Computed values

Formula; System; Method; Remark; Result
O-site vacancy in 1:3 In:Zn amorphous oxide (cation atomic ratio); averaged over sites; r2SCAN + transition-state theory; "a learned potential made the glass; not checked against measurements"; "log10 of the vacancy jump rate in Hz at 100 °C, lowest-barrier jump, charge state +2 5.7; log10 of the vacancy jump rate in Hz at 250 °C, lowest-barrier jump, charge state +2 7.8; log10 of the vacancy jump rate in Hz at 400 °C, lowest-barrier jump, charge state +2 9.0"
interstitial H in amorphous InGaZnO4 of low density (4.75 g/cm³); mean over sites; HSE06 (relaxed in HSE06) + transition-state theory with r2SCAN prefactors; "a learned potential made the glass; not checked against measurements; in r2SCAN it would probably ionise first at some sites; a larger cell would probably lower r2SCAN's barrier at some sites"; "log₁₀ Γ (Γ in s⁻¹), minimum-barrier hop from metal-bonded H to hydroxyl, charge -1, T = 100 °C -1.8; log₁₀ Γ (Γ in s⁻¹), minimum-barrier hop from metal-bonded H to hydroxyl, charge -1, T = 250 °C 2.5; log₁₀ Γ (Γ in s⁻¹), minimum-barrier hop from metal-bonded H to hydroxyl, charge -1, T = 400 °C 4.9"
V_O+H complex in a-InGaO with In:Ga = 2:1; averaged over sites; HSE06 (relaxed in HSE06) + transition-state theory with r2SCAN prefactors; "a learned potential made the glass; not checked against measurements; in r2SCAN it would probably ionise first at some sites"; "log₁₀ Γ (Γ in s⁻¹), minimum-barrier H hop between metal sites, charge +1, T = 100 °C -9.9; log₁₀ Γ (Γ in s⁻¹), minimum-barrier H hop between metal sites, charge +1, T = 250 °C -3.2; log₁₀ Γ (Γ in s⁻¹), minimum-barrier H hop between metal sites, charge +1, T = 400 °C 0.5"
O vacancy occupied by a single H atom in amorphous In-Ga-Zn-O (In:Ga:Zn = 1:3:2); averaged over sites; DD-PBE0 + transition-state theory with r2SCAN prefactors; "a learned potential made the glass; not checked against measurements"; "log₁₀ Γ (Γ in s⁻¹), minimum-barrier hop from metal-bonded H to hydroxyl, charge +1, T = 100 °C -3.3; log₁₀ Γ (Γ in s⁻¹), minimum-barrier hop from metal-bonded H to hydroxyl, charge +1, T = 250 °C 1.4; log₁₀ Γ (Γ in s⁻¹), minimum-barrier hop from metal-bonded H to hydroxyl, charge +1, T = 400 °C 4.1"
O vacancy with two H inside, in amorphous InGaO (cation ratio In:Ga = 1:5); averaged over sites; r2SCAN + transition-state theory; "a learned potential made the glass; not checked against measurements"; "log₁₀ Γ (Γ in s⁻¹), minimum-barrier H hop between metal sites, charge 0, T = 100 °C 0.1; log₁₀ Γ (Γ in s⁻¹), minimum-barrier H hop between metal sites, charge 0, T = 250 °C 3.8; log₁₀ Γ (Γ in s⁻¹), minimum-barrier H hop between metal sites, charge 0, T = 400 °C 5.9"
O-site vacancy in amorphous quaternary In–Ga–Zn–O, In:Ga:Zn = 3:2:1; averaged over sites; HSE06 (relaxed in HSE06) + transition-state theory with r2SCAN prefactors; "a learned potential made the glass; not checked against measurements"; "log10 of the vacancy jump rate in Hz at 100 °C, lowest-barrier jump, charge state +2 4.4; log10 of the vacancy jump rate in Hz at 250 °C, lowest-barrier jump, charge state +2 6.8; log10 of the vacancy jump rate in Hz at 400 °C, lowest-barrier jump, charge state +2 8.2"
interstitial H2 in amorphous In-Zn-O (In:Zn = 1:1); sites beside voids, averaged; HSE06 + transition-state theory with r2SCAN prefactors; "a learned potential made the glass; not checked against measurements"; "log10 of the per-second rate of H2 relocation over the lowest barrier, 0 charge state, 100 °C -2.8; log10 of the per-second rate of H2 relocation over the lowest barrier, 0 charge state, 250 °C 1.5; log10 of the per-second rate of H2 relocation over the lowest barrier, 0 charge state, 400 °C 3.9"
H at an interstitial site in amorphous In-Ga-Zn oxide (In:Ga:Zn = 4:2:3 at. ratio); averaged over sites; r2SCAN + transition-state theory; "a learned potential made the glass; not checked against measurements"; "log10 of the intersite proton jump rate in Hz at 100 °C, lowest-barrier hop between O sites, charge state +1 5.4; log10 of the intersite proton jump rate in Hz at 250 °C, lowest-barrier hop between O sites, charge state +1 7.6; log10 of the intersite proton jump rate in Hz at 400 °C, lowest-barrier hop between O sites, charge state +1 8.8"
interstitial H2 in a-InGaZnO with In:Ga:Zn = 2:1:2; sites beside voids, averaged; HSE06 (relaxed in HSE06) + transition-state theory with r2SCAN prefactors; "a learned potential made the glass; not checked against measurements"; "log10 of the per-second rate of H2 relocation over the lowest barrier, 0 charge state, 100 °C 2.5; log10 of the per-second rate of H2 relocation over the lowest barrier, 0 charge state, 250 °C 5.4; log10 of the per-second rate of H2 relocation over the lowest barrier, 0 charge state, 400 °C 7.0"
an interstitial H2 molecule in amorphous In-Ga-Zn oxide (In:Ga:Zn = 1:3:6); mean over sites beside voids; HISS + transition-state theory with r2SCAN prefactors; "a learned potential made the glass; not checked against measurements"; "log10 rate constant (s⁻¹) for the lowest-barrier conversion of H2 into one metal-bound H and a hydroxyl, q = 0, T = 100 °C 4.5; log10 rate constant (s⁻¹) for the lowest-barrier conversion of H2 into one metal-bound H and a hydroxyl, q = 0, T = 250 °C 6.5; log10 rate constant (s⁻¹) for the lowest-barrier conversion of H2 into one metal-bound H and a hydroxyl, q = 0, T = 400 °C 7.6"
an O vacancy in amorphous In-Ga-Zn oxide (In:Ga:Zn = 2:1:3); mean over sites; DD-PBE0 + transition-state theory with r2SCAN prefactors; "a learned potential made the glass; not checked against measurements"; "log10 of the vacancy jump rate in Hz at 100 °C, lowest-barrier jump, charge state +2 5.5; log10 of the vacancy jump rate in Hz at 250 °C, lowest-barrier jump, charge state +2 7.7; log10 of the vacancy jump rate in Hz at 400 °C, lowest-barrier jump, charge state +2 8.8"
H at an interstitial site in amorphous In-Ga-Zn oxide (In:Ga:Zn = 2:1:1 at. ratio); averaged over sites; HSE06 (relaxed in HSE06) + transition-state theory with r2SCAN prefactors; "a learned potential made the glass; not checked against measurements; in r2SCAN it would probably ionise first at some sites"; "log₁₀ Γ (Γ in s⁻¹), minimum-barrier H hop between metal sites, charge -1, T = 100 °C 2.4; log₁₀ Γ (Γ in s⁻¹), minimum-barrier H hop between metal sites, charge -1, T = 250 °C 5.5; log₁₀ Γ (Γ in s⁻¹), minimum-barrier H hop between metal sites, charge -1, T = 400 °C 7.2"
hydrogen interstitial defect in a-Ga-Zn-O, Ga/Zn = 1/1; averaged over sites; HISS + transition-state theory with r2SCAN prefactors; "a learned potential made the glass; not checked against measurements; in r2SCAN it would probably ionise first at some sites; a larger cell would probably lower r2SCAN's barrier at some sites"; "log₁₀ Γ (Γ in s⁻¹), minimum-barrier hop from metal-bonded H to hydroxyl, charge -1, T = 100 °C -7.5; log₁₀ Γ (Γ in s⁻¹), minimum-barrier hop from metal-bonded H to hydroxyl, charge -1, T = 250 °C -1.5; log₁₀ Γ (Γ in s⁻¹), minimum-barrier hop from metal-bonded H to hydroxyl, charge -1, T = 400 °C 1.9"
O vacancy with two H inside, in amorphous GaZnO (cation ratio Ga:Zn = 1:2); averaged over sites; HSE06 + transition-state theory with r2SCAN prefactors; "a learned potential made the glass; not checked against measurements"; "log₁₀ Γ (Γ in s⁻¹), minimum-barrier H hop between metal sites, charge 0, T = 100 °C 5.0; log₁₀ Γ (Γ in s⁻¹), minimum-barrier H hop between metal sites, charge 0, T = 250 °C 7.4; log₁₀ Γ (Γ in s⁻¹), minimum-barrier H hop between metal sites, charge 0, T = 400 °C 8.7"
hydrogen interstitial defect in a-Ga-Zn-O, Ga/Zn = 2/1; averaged over sites; DD-PBE0 + transition-state theory with r2SCAN prefactors; "a learned potential made the glass; not checked against measurements"; "log10 of the intersite proton jump rate in Hz at 100 °C, lowest-barrier hop between O sites, charge state +1 4.3; log10 of the intersite proton jump rate in Hz at 250 °C, lowest-barrier hop between O sites, charge state +1 6.8; log10 of the intersite proton jump rate in Hz at 400 °C, lowest-barrier hop between O sites, charge state +1 8.1"
H at an interstitial site in amorphous In-Ga-Zn oxide (In:Ga:Zn = 2:3:1 at. ratio); averaged over sites; HSE06 + transition-state theory with r2SCAN prefactors; "a learned potential made the glass; not checked against measurements; in r2SCAN it would probably ionise first at some sites"; "log₁₀ Γ (Γ in s⁻¹), minimum-barrier H hop between metal sites, charge -1, T = 100 °C 0.7; log₁₀ Γ (Γ in s⁻¹), minimum-barrier H hop between metal sites, charge -1, T = 250 °C 4.3; log₁₀ Γ (Γ in s⁻¹), minimum-barrier H hop between metal sites, charge -1, T = 400 °C 6.3"